{"compound": "α-aluminum oxide", "system": "missing oxygen atom, total magnetic moment 0 μB for q = 0 and 1 μB for q = -1", "method": "DFT-HSE06", "remark": "one charge is never the lowest (negative U); such values missed their lab check", "relaxation energy (charge 0, from the geometry of charge -1) [eV]": 1.87, "Huang Rhys factor (charge 0, from the geometry of charge -1)": 42, "effective phonon energy (charge 0, along the 0/-1 configuration coordinate) [meV]": 39, "effective phonon energy (charge -1, along the 0/-1 configuration coordinate) [meV]": 36, "emission width at 0 K (hole capture at charge -1) [eV]": 0.72}
{"compound": "isolated Nb⁰–Cs⁰ atom pair", "system": "energetically most favorable electronic state identified", "method": "scalar-relativistic r2SCAN", "energy of the next electron configuration found above the lowest (2.2 Å apart) [eV]": 0.18, "energy of the next electron configuration found above the lowest (2.4 Å apart) [eV]": 0.61, "energy of the next electron configuration found above the lowest (2.6 Å apart) [eV]": 0.80, "energy of the next electron configuration found above the lowest (2.8 Å apart) [eV]": 0.67}
{"compound": "non-crystalline In–Ga–Zn oxide with [In]:[Ga]:[Zn] = 10:1:1", "system": "In atom (bonded to 5 O at 2.11 to 2.21 Å), sample 4, generated by quenching, no defect introduced", "method": "HSE06 on r2SCAN geometries", "remark": "such values missed their lab check, which had only other elements; a learned potential made the glass; the sign means little, as η is near 1", "quadrupole coupling C_Q of ¹¹⁵In [MHz]": -262}
{"compound": "diamond cubic Si", "space_group": "Fd-3m", "system": "Pt migration by the interstitial mechanism, path: the lowest for long-range travel, charge 0", "method": "DFT-PBEsol", "remark": "an unconfirmed saddle; the same calculation in r2SCAN missed its lab check", "lowest principal value of the saddle's elastic dipole less the ground state's orientation average (positive if it expands the crystal) [eV]": -4.5, "middle principal value of the saddle's elastic dipole less the ground state's orientation average (positive if it expands the crystal) [eV]": -2.3, "highest principal value of the saddle's elastic dipole less the ground state's orientation average (positive if it expands the crystal) [eV]": -1.7}
{"compound": "gas-phase dissociative electron attachment e⁻ + Si(CH2SiMe3)(OMe)3 → Si(CH2SiMe3)(OMe)2⁻ + OCH3", "method": "r2SCAN-D4//ωB97X-D3(BJ)", "remark": "not checked against measurements", "thermochemical threshold energy at 0 K [eV]": 3.77}
{"compound": "(-111)-oriented monoclinic ZrO2 after surface hydroxylation (4.5 × 10¹⁴ OH/cm² in bridging sites)", "system": "surface O atom (bonded to 3 Zr, and to Si of the adsorbate; 0.8 Å below the adsorbate-free surface's top heavy atom) beside reacted SiHCl3 (split into Cl2HSi (on O and Zr) and Cl (on Zr)), θ = 0.75 nm⁻²", "method": "PBEsol ΔSCF on r2SCAN+rVV10 geometries", "remark": "its lab check passed, but had no case like this; other products may be lower", "core-level O 1s binding energy (from the vacuum level of the adsorbate-free surface, calibrated to one measured line) [eV]": 535.45, "core-level O 1s binding-energy shift (relative to the substrate's own line) [eV]": 0.62}
{"compound": "the aqueous cleavage of the Si-O bond of Si(OSiH3)2(CH3)-OSiH3 (a cluster model of a low-k organosilicate) by H3PO4 with H3O⁺", "system": "3 further explicit waters, etchant at 1 mol/L, its parts already together, direct path with no adduct", "method": "PBE0-D3(BJ)/SMD//B3LYP-D4", "remark": "this method missed its lab check", "Gibbs energy barrier at 25 °C (largest rise from the reactants or any minimum reached first) [kJ/mol]": 71.5, "log10 of the Eyring rate per bond in s⁻¹ (25 °C, 1 mol/L of preassociated etchant)": 0.3}
{"compound": "gaseous TiI4", "system": "name: titanium tetraiodide", "method": "ωB97M-V//ωB97X-D3(BJ)", "Ti 3d share of the extra electron's orbital in the relaxed anion [%]": 74, "I 5p share of the extra electron's orbital in the relaxed anion [%]": 20, "share of the extra electron's orbital in the relaxed anion that lies outside the free atoms' occupied shells [%]": 6, "root-mean-square radius of the extra electron's orbital in the relaxed anion [Å]": 1.5}
{"compound": "interstitial O near the interface of a-SiO2 on a-InGaZnO4 (interface model 2)", "system": "in InGaZnO4 (amorphous), d = 1.1 Å from interface 2, bonded neighbours 2 In + 1 Zn and 2 In + 1 Zn in charge states +2 and -2, respectively", "method": "DFT-r2SCAN", "remark": "one site in one model; the defect moves or rebonds away from this site; not converged with the cell's size; the same calculation in HSE06 missed its lab check", "effective correlation energy U (charge 0) [eV]": 1.20, "effective correlation energy U (charge -1) [eV]": -0.99}
{"compound": "excess oxygen atom in a-MoN", "system": "averaged over supercells, no ZPE correction", "method": "DFT-r2SCAN", "remark": "not checked against measurements; a most stable site has a host atom moved to another place, and a lower one may have been missed; an unconverged hop may be higher; leaves out a cell with no converged saddle; for H in metallic glasses such barriers are mostly above the measured ones; a learned potential made the glass", "activation energy of diffusion [eV]": 2.55}
{"compound": "the gas-phase dissociation GaMe3(AsH3)⁺ → GaMe3⁺ + AsH3", "method": "ωB97M-V//ωB97X-D3(BJ)", "remark": "not checked against measurements", "dissociation energy at 0 K [eV]": 0.72}
{"compound": "gaseous NCO⁺", "system": "cation of: the neutral radical of the isocyanato ligand", "method": "ωB97M-V//ωB97X-D3(BJ)", "ground-state spin multiplicity": 3}
{"compound": "the gas-phase dissociative ionization e⁻ + WCl5(OH2) → WCl4(OH2)⁺ + Cl + 2 e⁻", "method": "PBE0-D3(BJ)//ωB97X-D3(BJ)", "remark": "not checked against measurements", "thermochemical threshold energy at 0 K [eV]": 10.36}
{"compound": "reaction in which H2O2 in water oxidizes the silicon–germanium bond of the SiGe model cluster Si(OH)3-GeH3", "system": "1 M etchant, 3 extra explicit solvent waters, competing path to the lowest found, oxidation in multiple steps", "method": "ωB97M-V/SMD//B3LYP-D4", "remark": "this method missed its lab check; ωB97M-V's barriers for Ge and SiGe are far above those from measured etch rates", "Gibbs energy barrier at 25 °C (largest rise from the reactants or any minimum reached first) [kJ/mol]": 96.5}
{"compound": "Ge in place of one Al atom 5.7 Å below the Al-terminated NiAl(100) surface", "method": "r2SCAN+rVV10 on rescaled rev-vdW-DF2 geometries", "remark": "the same calculation in rev-vdW-DF2 missed its lab check on pure metals; the clean slab may be magnetic", "substitution energy (Ge taken from solid Ge, Al returned to solid Al) [eV]": 1.13}
{"compound": "Mo(CH3C(O)CC(CH3)O)(acac)(ads) → Mo(acac)(ads) + CH3C(O)CC(CH3)O(ads) on Mo(110)", "system": "acac: acetylacetonate", "method": "harmonic transition-state theory on optB88-vdW//rev-vdW-DF2", "remark": "the same calculation in rev-vdW-DF2 missed its lab check on barriers; the barrier may be too low, as DFT didn't follow the whole path; the barrier may be far too high, as the path may not begin at the reactant's lowest pose; DFT didn't follow the whole path", "log10 of the forward rate constant in s⁻¹ (200 °C)": -3.9, "log10 of the forward rate constant in s⁻¹ (300 °C)": -0.9, "log10 of the forward rate constant in s⁻¹ (400 °C)": 1.3, "log10 of the backward rate constant in s⁻¹ (300 °C, per site at unit coverages)": 0.1}
{"compound": "reaction cyclo[C(CHCH3)CHCHCHCH]* → cyclo[C(CH)CHCHCHCH]* + CH3* on Ni-terminated δ-Ni2Si(100) (axes b < a < c)", "method": "r2SCAN+rVV10//rev-vdW-DF2", "remark": "the same calculation in rev-vdW-DF2 missed its lab check", "activation barrier from the adsorbed reactant [eV]": 1.59, "energy of the transition state relative to the gas-phase reactant [eV]": -1.40}
{"compound": "bare Ru(0001) surface", "system": "O atom (bonded to N) of intact adsorbed NO, θ = 0.99 nm⁻²", "method": "PBEsol ΔSCF on r2SCAN+rVV10 geometries", "remark": "not checked against measurements", "core-level O 1s binding-energy shift (relative to O bonded to 2 H in gaseous H2O, after adding the adsorbate-free surface's work function) [eV]": -4.35}
{"compound": "amorphous SiO2 surface with an OH density of 4.1 nm⁻²", "system": "reaction O-H* + WF6 → O-WF5* + HF at a full inhibitor layer of (dimethylamino)trimethylsilane (bound by SiMe3(NMe2) + H* → SiC3H9* + C2H7N; 2.8 per nm²), less one molecule per cell,, cell footprint 1.45 nm²", "method": "rev-vdW-DF2//r2SCAN+rVV10", "remark": "not checked against measurements; one patch of a glass that a learned potential made; the slab has a lower form", "transition-state energy (relative to the separated reactants) [eV]": 0.80, "activation barrier (from the adsorbed state) [eV]": 1.11, "shift of the transition-state energy by the inhibitor (inhibited less uninhibited surface, each at its best site) [eV]": 0.60, "reaction energy (from the separated reactants to the adsorbed products) [eV]": 0.30, "reaction energy (from the separated reactants to the separated products) [eV]": 0.25}
{"compound": "the gas-phase abstraction RuF5 + SiCl3 → RuF4 + SiCl3F", "method": "ωB97M-V//ωB97X-D3(BJ)", "remark": "this method missed its lab check on transition metals' reaction enthalpies", "reaction enthalpy at 298 K [kJ/mol]": -412.7, "Gibbs energy of reaction at 100 °C and 1 bar [kJ/mol]": -410.4, "Gibbs energy of reaction at 200 °C and 1 bar [kJ/mol]": -409.6, "Gibbs energy of reaction at 300 °C and 1 bar [kJ/mol]": -408.7, "Gibbs energy of reaction at 400 °C and 1 bar [kJ/mol]": -407.8}
{"compound": "germanium-doped tetragonal-phase Hf0.5Zr0.5O2 (P42/nmc), doping level 6.25% of cation sites", "system": "epitaxial constraint: polar phase (001), biaxial strain -2%, orientation of lowest energy for this phase, 1 SQS, Hf15Zr15Ge2O64", "method": "r2SCAN+rVV10", "mean Bader charge of Ge [e]": 2.50, "mean Bader charge of Hf [e]": 2.73, "mean Bader charge of Zr [e]": 2.70, "mean Bader charge of O [e]": -1.35}
{"compound": "self-trapped holes (a peroxide at charge +2) in amorphous In-Ga-Zn oxide (In:Ga:Zn = 3:1:1)", "system": "on atoms within a few Å of an O site at the top of the valence band, originally bonded to Zn at 1.87 Å, Ga at 1.92 Å, In at 2.03 Å", "method": "DD-PBE0", "remark": "a learned potential made the glass; not checked against measurements, and a related check on crystals missed; one site in one model", "transition level below conduction band (+2/0) [eV]": 1.41, "transition level above valence band (+2/0) [eV]": 1.38}
{"compound": "gas-phase dissociative electron attachment e⁻ + SnMe3(NH2) → SnMe3⁻ + NH2", "method": "B2GP-PLYP-D3(BJ)//ωB97X-D3(BJ)", "remark": "not checked against measurements", "thermochemical threshold energy at 0 K [eV]": 1.71}
{"compound": "fluorite-type lanthanum dihydride", "space_group": "#225", "system": "r2SCAN-optimized geometry", "method": "DFT-r2SCAN", "ballistic conductance per area (across the (001) plane) [×10¹⁵ S/m²]": 0.414, "ballistic conductance per area (across the (110) plane) [×10¹⁵ S/m²]": 0.426, "ballistic conductance per area (across the (111) plane) [×10¹⁵ S/m²]": 0.451}